Calculated properties

* wurtzite aluminum nitride, (B_Al–Li_Al) defect complex: r²SCAN binding energy (positive if they attract) (B_Al(0) + Li_Al(0) → B_Al–Li_Al(0)) 0.52 eV, binding energy (positive if they attract) (B_Al(0) + Li_Al(-1) → B_Al–Li_Al(-1)) 0.40 eV, binding energy (positive if they attract) (B_Al(0) + Li_Al(-2) → B_Al–Li_Al(-2)) 0.19 eV
* AgVO3·H2O (Pnma), Va_H defect, at the chemical potential limit most favorable to the defect: r²SCAN+rVV10 with HSE06 band edges (remark: further charges may be stable) formation energy with Fermi level at valence band top (charge +1) 2.38 eV, formation energy with Fermi level at valence band top (charge 0) 1.52 eV, formation energy with Fermi level at valence band top (charge -1) 2.83 eV
* cadmium pyroborate (P-1), Be_B defect, crystallographic site 2i, (x, y, z) = (0.32, 0.87, 0.18): r²SCAN with HSE06 band edges zero phonon line (electron capture at charge 0) 2.87 eV, relaxation energy (electron capture at charge 0) 1.10 eV, mean phonon energy (electron capture at charge 0) 67 meV, lower bound on the Huang Rhys factor (electron capture at charge 0) 16.5, classical barrier to nonradiative capture (electron capture at charge 0) 0.71 eV, emission peak if radiative (electron capture at charge 0) 1.77 eV
* triclinic CaSi2O5, Li_Ca defect, crystallographic site 2i, (x, y, z) = (0.11, 0.53, 0.21): r²SCAN with HSE06 band edges (remark: further charges may be stable) emission width at 300 K (electron capture at charge 0) 0.81 eV
* ordered GeTe0.5Se0.5(1 0 0) surface (Pm), a half layer of Te termination above Ge: r²SCAN+rVV10 mean surface energy 0.53 J/m², mean tensile surface stress averaged over directions 0.9 N/m
* Au2 Th1(10-10) surface (P6/mmm), Au termination above Th: r²SCAN outer atoms move out from slab middle (Au) -0.01 Å
* ordered Ga0.75Al0.25P (P-43m), Va_P defect: DD-RSH-CAM (remark: further charges may be stable) transition level above valence band (+3/+1) 0.30 eV, transition level below conduction band (+3/+1) 2.08 eV, transition level above valence band (+1/-1) 1.33 eV, transition level below conduction band (+1/-1) 1.05 eV, transition level above valence band (-1/-3) 2.24 eV, transition level below conduction band (-1/-3) 0.14 eV
* Sr2CoTaO6 (Fm-3m), Ni on Ta's site, in the growth that favours it most: r²SCAN with HSE06 band edges (remark: further charges may be stable) formation energy with Fermi level in mid gap 1.50 eV